## BaSrCd₄As₄ (barium strontium cadmium arsenide) (space group #12)
GGA-PBE results
aggregate shear-wave velocity VS: 2.115 km/s
Debye temperature derived from elastic moduli: 232.2 K

## ZnTe (space group F-43m), -0.8% biaxial strain in the (001) plane
GGA-PBEsol results
aggregate shear-wave velocity VS: 2.045 km/s
Debye temperature derived from elastic moduli: 224.8 K
observed: unstrained ZnTe (cubic, F-43m): Debye temperature = 225 K (single crystal)

## HfTiNi2Sn2 (space group P-4m2)
PET-OMAD-S (machine-learned potential) results
aggregate shear-wave velocity VS: 2.757 km/s
Debye temperature derived from elastic moduli: 350.8 K

## Cs₄ICl₃ (space group #229)
GGA-PBE results
aggregate shear-wave velocity VS: 1.473 km/s
Debye temperature derived from elastic moduli: 144.6 K

## Sc4SeN3 (space group Pm-3m)
GGA-PBEsol results
aggregate shear-wave velocity VS: 5.022 km/s
Debye temperature derived from elastic moduli: 696.7 K

## Ga₂AlAs₃ (gallium aluminum arsenide) (space group #156)
GGA-PBEsol results
aggregate shear-wave velocity VS: 2.972 km/s
Debye temperature derived from elastic moduli: 346.7 K

## AgCuAl (space group F-43m)
GGA-PBEsol results
remark: doubtful
aggregate shear-wave velocity VS: 1.156 km/s
Debye temperature derived from elastic moduli: 154.1 K

## Y-Sc-Ni-Bi compound YSc₃Ni₄Bi₄ (space group #215)
PET-OMAD-S (machine-learned potential) results
aggregate shear-wave velocity VS: 2.514 km/s
Debye temperature derived from elastic moduli: 305.6 K

## Sc₂AsP (space group #123)
PET-OMAD-S (machine-learned potential) results
aggregate shear-wave velocity VS: 3.575 km/s
Debye temperature derived from elastic moduli: 442.8 K

## gallium(III) antimonide, +2.4% biaxial strain parallel to (001)
GGA-PBEsol results
aggregate shear-wave velocity VS: 2.354 km/s
Debye temperature derived from elastic moduli: 252.0 K
observed: unstrained GaSb (F-43m): transverse speed of sound = 2.52 km/s; unstrained GaSb (zincblende, F-43m): Debye temperature = 266.1 K (from elastic constants, referred to 0 K)

## InAl₂N₃ (indium aluminum nitride) (space group #156), +1.5% biaxial strain parallel to (0001)
GGA-PBEsol results
aggregate shear-wave velocity VS: 4.215 km/s
Debye temperature derived from elastic moduli: 604.9 K

## Sc₂InN₃ (scandium indium nitride) (space group #139), ε_[001] = -1.2%, uniaxial
GGA-PBEsol results
aggregate shear-wave velocity VS: 4.768 km/s
Debye temperature derived from elastic moduli: 695.4 K

## InBPSb (space group #160), -1.5% biaxial strain parallel to (0001)
GGA-PBEsol results
aggregate shear-wave velocity VS: 2.947 km/s
Debye temperature derived from elastic moduli: 353.8 K

## InAlN₂ (indium aluminum nitride) (space group #160), -0.5% biaxial strain parallel to (0001)
GGA-PBEsol results
aggregate shear-wave velocity VS: 3.682 km/s
Debye temperature derived from elastic moduli: 524.3 K

## argutite (germanium(IV) oxide), +0.5% biaxial strain parallel to (001)
GGA-PBEsol results
aggregate shear-wave velocity VS: 4.633 km/s
Debye temperature derived from elastic moduli: 724.2 K
observed: unstrained GeO2 (rutile, P42/mnm): transverse speed of sound = 4.902 km/s (293 K, Hill average of single-crystal elastic constants, ultrasonic pulse); unstrained GeO2 (tetragonal, P42/mnm): Debye temperature = 870 K

## Ga₂AlP₃ (gallium aluminum phosphide) (space group #156)
GGA-PBEsol results
aggregate shear-wave velocity VS: 3.768 km/s
Debye temperature derived from elastic moduli: 457.3 K